Calculations on a sheet of ZrSe2 with PBE yield a theoretical bandgap of 0.5 eV.
Calculations on SnZr₂CGe₂ in I4̄m2, no. 119 (ε_biax = -3% in the (001) plane) with LAK (remark: doubtful) yield an E_strained − E_unstrained of 12.48 meV per atom.
Calculations on CoNiCu₂ in Pmm2, no. 25 (+2% uniaxial strain parallel to [100]) with PBE yield a DOS near EF (about ±0.2 eV) of 0.915 states/eV per atom, a spin polarization P close to the Fermi level of -57.55 %, a maximum atom-resolved spin moment of 1.796 μ_B and an E_strained − E_unstrained of 2.154 meV per atom.
Calculations on HfTaNb2N4 in P2/m with PET-OMAD-S (machine-learned potential) (remark: without LO-TO splitting) yield a highest phonon wavenumber at q = 0 (without LO–TO splitting) of 608 1/cm.
With PBE, we obtain for RuMoN₂ in R3̄m, no. 166 a ρ of 9.383 g/cm3, a mean nearest-neighbour (NN) spacing of 2.151 Å, an a-axis length of 3.196 Å, a lattice parameter c of 13.51 Å and a mean Ru-site bond distance (CN = 6) of 2.141 Å.
Calculations on TaMoS3Se in P3m1 with MACE-MPA-0 (machine-learned potential) (remark: doubtful: it includes the strain energy of another functional's geometry) yield a formation energy from the elements of -0.9 eV atom⁻¹.
When NbCo2 (Fd-3m) is measured, the band gap is 0 eV (MgCu2 type, a metal, no gap). Calculations on NbCo₂ in Fd3̄m, no. 227 with WC yield a theoretical bandgap of 0.0 eV.
Calculations on BiSbSeTe₂ in R3m, no. 160 (-2.4% uniaxial strain parallel to [0001]) with LDA yield a volume of 30 Å^3/atom.